Simulation summary

| crystal | symmetry | system | theory | Seebeck coefficient at 600 K (doping 1e+18 per cm³) [μV/K] | Seebeck coefficient at 600 K (doping 1e+19 per cm³) [μV/K] | Seebeck coefficient at 600 K (doping 1e+20 per cm³) [μV/K] | Seebeck coefficient at 600 K (doping 1e+21 per cm³) [μV/K] |
|---|---|---|---|---|---|---|---|
| Ba1 Ge2 S5 | Fd-3m | free holes | r2SCAN with spin–orbit coupling | 704 | 505 | 308 | 126 |
| F6 K1 Na1 Th1 | P-3 | mobile electrons | HSE06 with spin–orbit coupling | -676 | -478 | -286 | -125 |
| Ruddlesden-Popper Sr2HfO4 | - | mobile electrons | r2SCAN with spin–orbit coupling | -581 | -383 | -188 | -43 |
| ordered BaTe0.75Se0.25 | Cmmm | free holes | r2SCAN with spin–orbit coupling | 597 | 400 | 214 | 88 |